First-principles data

Stillinger-Weber (force field) gives Cd4HgS4Se in Imm2, orthorhombic a lowest zone-centre optic mode frequency (negative when imaginary) of 54.21 cm⁻¹.
DFT-PBEsol gives HfMnIrRh in F-43m, cubic a lowest zone-centre optic mode frequency (negative when imaginary) of 153.0 cm⁻¹.
DFT-PBEsol gives Co2PdNi in I-4m2 a lowest zone-centre optic mode frequency (negative when imaginary) of 157.3 cm⁻¹.
DFT-PBEsol gives Ir2CoNi in I-4m2, tetragonal a lowest zone-centre optic mode frequency (negative when imaginary) of 155.8 cm⁻¹.
DFT-PBEsol gives SrNi4P2 in Cmmm, orthorhombic a lowest zone-centre optic mode frequency (negative when imaginary) of 72.44 cm⁻¹.
DFT-PBEsol predicts that CdHg2SeTe2 in Cmc2_1, orthorhombic has a lowest zone-centre optic mode frequency (negative when imaginary) of 20.40 cm⁻¹.
DFT-PBEsol predicts that Mg4RhAu2Ag in R-3m has a lowest zone-centre optic mode frequency (negative when imaginary) of 58.59 cm⁻¹.
PET-OMat-S (machine-learned potential) gives Co4Cu3 in R-3m a lowest zone-centre optic mode frequency (negative when imaginary) of 52.66 cm⁻¹.
DFT-r2SCAN gives Sr3PtGa3Ge2 in P-62m, hexagonal a lowest zone-centre optic mode frequency (negative when imaginary) of 70.24 cm⁻¹.
CHGNet 0.3.0 (machine-learned potential) gives SrFe2ZrO6 in Pmn2_1, orthorhombic (remark: not the ground state) a lowest zone-centre optic mode frequency (negative when imaginary) of 89.30 cm⁻¹.
DFT-PBEsol predicts that CaNiAl in Pbcm, orthorhombic has a lowest zone-centre optic mode frequency (negative when imaginary) of 79.39 cm⁻¹.
PET-MAD-S 1.6 (machine-learned potential) predicts that Zr3S in Cmcm, orthorhombic has a lowest zone-centre optic mode frequency (negative when imaginary) of 101.6 cm⁻¹.